Calculated properties

| compound | symmetry | functional | remark | piezoelectric polarisation per unit strain, e15 [C m⁻²] | piezoelectric polarisation per unit strain, e24 [C m⁻²] | piezoelectric polarisation per unit strain, e31 [C m⁻²] | piezoelectric polarisation per unit strain, e32 [C m⁻²] | piezoelectric polarisation per unit strain, e33 [C m⁻²] |
|---|---|---|---|---|---|---|---|---|
| Sr(OH)2·H2O | Pmc21 | r2SCAN+rVV10 and r2SCAN | signs depend on the cell's orientation | -0.07 | -0.25 | 0.03 | -0.10 | 0.18 |